DFT results

C6NbZr5 (C2/m), N replacing C (NC) (site 2 of 2), site fraction 1/18 by N12 => density of states N(E) averaged over approximately EF ± 0.4 eV 0.237 states/eV per atom
Ga2SnSrZn (Imm2), neutral Sn interstitial (Sn_i), cell size N_atoms = 25 by r2SCAN+rVV10 => density of states N(E) averaged over approximately EF ± 0.4 eV 0.283 states/eV per atom
Fe2MnNi5 (C2/m), Re replacing Mn (ReMn), site fraction 1/4 by r2SCAN meta-GGA => density of states N(E) averaged over approximately EF ± 0.4 eV 0.668 states/eV per atom, spin polarization near EF -40.82 %, total spin moment per cell 48.18 Bohr magnetons, largest on-site spin moment 3.767 Bohr magnetons
Cu7Ni2 (P-62m), neutral Cu vacancy (VCu) (11-fold site), cell size N_atoms = 27 by r2SCAN meta-GGA => density of states N(E) averaged over approximately EF ± 0.4 eV 0.659 states/eV per atom
La6S2SeTe3 (C2/m) by r2SCAN meta-GGA => density of states N(E) averaged over approximately EF ± 0.4 eV 0.492 states/eV per atom
Ag2Al5Ni (R3m) by r2SCAN meta-GGA => density of states N(E) averaged over approximately EF ± 0.4 eV 0.406 states/eV per atom
Y3Pd12In (P4/mmm), Hf substituting for Y (site 2 of 2), 1 in 6 by DFT (PBEsol) => density of states N(E) averaged over approximately EF ± 0.4 eV 0.611 states/eV per atom
Ni2Pd3AuZn6 (I4mm) by r2SCAN meta-GGA (remark: doubtful) => density of states N(E) averaged over approximately EF ± 0.4 eV 0.274 states/eV per atom
Nb3Ru (Pm-3n), neutral Ru vacancy (VRu), cell size N_atoms = 32 by HSE06 hybrid DFT => density of states N(E) averaged over approximately EF ± 0.4 eV 0.613 states/eV per atom
Ag7Al5Y (C2), neutral Ag vacancy (VAg) (next to 5 Ag, 5 Al and 2 Y), cell size N_atoms = 26 by r2SCAN meta-GGA => density of states N(E) averaged over approximately EF ± 0.4 eV 0.310 states/eV per atom
SrCuO2 (Cmcm) by mBEEF => density of states N(E) averaged over approximately EF ± 0.4 eV 0.175 states/eV per atom
CHf2Se (R3m), Zr replacing Hf (ZrHf) (site 1 of 2), site fraction 1/14 by HSE06 hybrid DFT => density of states N(E) averaged over approximately EF ± 0.4 eV 0.140 states/eV per atom
BaSrCa2Pt (P2/m), Zr substituting for Ca, 1 in 12 by HSE06 hybrid DFT => density of states N(E) averaged over approximately EF ± 0.4 eV 0.703 states/eV per atom
Ge2SiC (R3m) by DFT-LDA => density of states N(E) averaged over approximately EF ± 0.4 eV 0.142 states/eV per atom
SSe3TaW (P3m1), neutral Ta vacancy (VTa) (next to 6 Se), cell size N_atoms = 36 by optB88-vdW => density of states N(E) averaged over approximately EF ± 0.4 eV 0.333 states/eV per atom
4H(a)-Se2Ta, Ru replacing Ta (RuTa) (site 1 of 3), site fraction 1/16 by HSE06+D3(BJ) (remark: doubtful: the cells may differ in a second way, such as a distortion that only some of them made, so their differences needn't come from the stated change) => density of states N(E) averaged over approximately EF ± 0.4 eV 0.372 states/eV per atom
C7Ta4Zr3 (P-1), neutral Zr vacancy (VZr) (site 2 of 2), cell size N_atoms = 42 by r2SCAN+SOC => density of states N(E) averaged over approximately EF ± 0.4 eV 0.258 states/eV per atom
CuMgRhZr (F-43m), Sc replacing Zr (ScZr), site fraction 1/8 by DFT (PBEsol) => density of states N(E) averaged over approximately EF ± 0.4 eV 0.692 states/eV per atom
Pt2Se10Sn2Ta (P-3m1) by rev-vdW-DF2 => density of states N(E) averaged over approximately EF ± 0.4 eV 0.235 states/eV per atom
Ag2Au2Mg2ScZr (P-4m2) by r2SCAN+rVV10 => density of states N(E) averaged over approximately EF ± 0.4 eV 0.516 states/eV per atom
Ge3MnRu4 (I4/mmm), Sb replacing Ge (SbGe) (14-fold site), site fraction 1/12 by r2SCAN meta-GGA => density of states N(E) averaged over approximately EF ± 0.4 eV 0.431 states/eV per atom, total spin moment per cell 0.050 Bohr magnetons, largest on-site spin moment 3.595 Bohr magnetons
Pd9CuBi2 (P4/mmm), Co substituting for Pd (site 4 of 4), 1 in 18 by HSE06 hybrid DFT => density of states N(E) averaged over approximately EF ± 0.4 eV 0.289 states/eV per atom, spin polarization near EF -7.90 %, total spin moment per cell 2.983 Bohr magnetons, largest on-site spin moment 2.551 Bohr magnetons
CuGaPt2 (I4/mmm), neutral Ga vacancy (VGa), cell size N_atoms = 32 by DFT (PBEsol) => density of states N(E) averaged over approximately EF ± 0.4 eV 0.321 states/eV per atom
In3Ti4W (P4/mmm), neutral In vacancy (VIn) (13-fold site), cell size N_atoms = 32 by r2SCAN meta-GGA => density of states N(E) averaged over approximately EF ± 0.4 eV 0.729 states/eV per atom